Simulation summary

* monoclinic H2Ti6O13 (C2/m, monoclinic), neutral hydrogen vacancy, 42-atom host supercell, chemical potentials taken from the elemental phases: GGA-PBEsol defect formation energy 3.2 eV
* (110) pyrite-type magnesium ditelluride surface, t_film = 7.4 Å: revTPSS (remark: doubtful: it includes the strain energy of another functional's geometry) surface energy σ 0.5 J m⁻²
* CsNa2Bi (R-3m), neutral Cs vacancy, 32-atom cell: r²SCAN average outward relaxation of the first-neighbor shell around the defect -0.070 Å, maximum host-atom displacement 0.329 Å
* tetragonal HfNi2Si2 (I4/mmm, tetragonal), substitutional molybdenum impurity at the nickel site, substituted fraction x = 1/10: DFT-LDA (remark: doubtful: it includes the strain energy of another functional's geometry) energy of substitution 2.1 eV
* monoclinic Te2BiAsCl2 (Cm, monoclinic): rev-vdW-DF2 harmonic mean of the directional hole effective masses 0.682 m_e
* Sc6PAs5 (C2/m), (010) surface, 17.1 Å film: HISS calculated band gap Eg 0.0 eV
* monoclinic NiCu2Sn4 (C2/m, monoclinic): SevenNet-0 (machine-learned potential) volume 19 Å3/atom
* KRbCo4Se4 (Cmmm): HSE density of states within about 0.4 eV of the Fermi energy 0.149 states/eV per atom, spin polarization near the Fermi level -99.92 %, maximum spin magnetic moment on a single atom 2.355 μB
* (110) monoclinic Ti4CN3 surface (P2/c, monoclinic), t_film = 7.6 Å: GGA-PBEsol density of states within about 0.2 eV of the Fermi energy 0.299 states/eV per atom
* (010) orthorhombic Sn3Si6C surface (Imm2, orthorhombic), t_film = 5.9 Å: optB86b-vdW vacuum work function 4.7 eV
* monoclinic VSnS4 (P21/c, monoclinic), neutral antisite sulfur on the vanadium sublattice, simulation box of 24 atoms: GGA-PBEsol density of states within about 0.4 eV of the Fermi energy 0.424 states/eV per atom, spin polarization near the Fermi level 14.84 %, cell spin magnetic moment 1.293 μB, maximum spin magnetic moment on a single atom 0.958 μB
* B1 uranium antimonide, neutral uranium vacancy, simulation box of 32 atoms: GGA-PBEsol (remark: doubtful) cell spin magnetic moment 38.13 μB
* hexagonal scandium monoselenide (ScSe) (P-6m2, hexagonal), substitutional bromine impurity at the selenium site, substituted fraction x = 1/18: r²SCAN length of lattice vector a 3.662 Å, cell length c 3.559 Å, average distance from the impurity site to the 6 nearest atoms 2.846 Å, relative change in mean atomic volume 0.159 %
* hexagonal calcium ruthenium trioxide (CaRuO3) (P6322, hexagonal), substitutional yttrium impurity at the calcium site, substituted fraction x = 1/6: SevenNet-l3i5 (machine-learned potential) energy of substitution -1.9 eV
* hexagonal Mn6Ga5 (P63/mmc, hexagonal), neutral hydrogen in an interstitial position, 44-atom cell, Ga-rich growth conditions: SevenNet-l3i5 (machine-learned potential) defect formation energy 0.3 eV
* rhombohedral Ru2FeAl (R-3m, rhombohedral), substitutional iridium impurity at the ruthenium site, substituted fraction x = 1/16: GGA-PBEsol length of lattice vector a 4.175 Å, cell length c 10.23 Å, average distance from the impurity site to the 8 nearest atoms 2.571 Å, relative change in mean atomic volume 0.222 %
* cubic Cs2TlMnCl6 (Fm-3m, cubic): GGA-PBEsol calculated band gap Eg 0.0 eV
* rhombohedral Mg2InVO6 (R3, rhombohedral): GGA-PBEsol length of lattice vector a 5.165 Å, cell length c 13.79 Å
* trigonal rubidium hexafluorogermanate: HSE06@PBE calculated band gap Eg 8.5 eV
* trigonal W2Mo2S5Te3 (P3m1, trigonal), substitutional bismuth impurity at the tellurium site (site 3 of 3), substituted fraction x = 1/9: rev-vdW-DF2 energy of substitution 1.2 eV
* hexagonal La3MnGaSe7 (P63, hexagonal), substitutional phosphorus impurity at the selenium site (site 2 of 3), substituted fraction x = 1/28: r²SCAN (remark: not the ground state) energy of substitution 2.4 eV
* Mg3TiRh4 (R-3m), (11-20) surface, 10.9 Å film: BEEF-vdW density of states within about 0.2 eV of the Fermi energy 0.485 states/eV per atom
* (100) tetragonal ScCoBN surface (P4/nmm, tetragonal), t_film = 4.9 Å: GGA-PBEsol vacuum work function 4.1 eV
* (100) tetragonal WCo2Ni surface (I-4m2, tetragonal), t_film = 5.3 Å: optPBE-vdW magnetic moment per atom 0.4 μB per atom
* monoclinic Al3InPSb3 (Pm, monoclinic): r²SCAN E_f -0.3 eV/atom
* (110) tetragonal Co2PtNi2 surface (I4/mmm, tetragonal), t_film = 7.3 Å: r²SCAN avg. NN distance rNN 2.415 Å, height difference between the highest and lowest nuclei in the film 5.754 Å, closest atom–atom distance 2.369 Å
* CsMgTlTe2 (C2/m), (010) surface, 7.0 Å film: AM05 conduction band minimum below the vacuum level 1.9 eV
* orthorhombic Ba2CuO3 (Immm, orthorhombic), substitutional bismuth impurity at the copper site, doped with 20% bismuth: r²SCAN (remark: doubtful: the cells may differ in a second way, such as a distortion that only some of them made, so their differences needn't come from the stated change) density of states within about 0.4 eV of the Fermi energy 0.186 states/eV per atom
* tetragonal Ti4VN4 (I4/m, tetragonal), substitutional manganese impurity at the vanadium site, substituted fraction x = 1/4: MS0 (remark: doubtful: it includes the strain energy of another functional's geometry) energy of substitution 0.9 eV
* trigonal Ba3ScRu2O9 (P-3m1, trigonal), substitutional lanthanum impurity at the barium site (site 1 of 2), substituted fraction x = 1/6: WC density of states within about 0.4 eV of the Fermi energy 0.535 states/eV per atom, cell spin magnetic moment 0.000 μB, maximum spin magnetic moment on a single atom 1.004 μB
* SrGa2O4 (Fd-3m): GGA-PBEsol static dielectric constant κ 13; vs experiment: SrGa2O4 (P21/c): static permittivity = 9.2 (ceramic, microwave frequency, sintered at 1275 C)
* Hf2TaAu (P4/mmm), Mn substituting for Ta, 1 in 8: r2SCAN+rVV10 (remark: doubtful: a missing or small moment may come from starting with too little spin, or none) energy of substitution 0.2 eV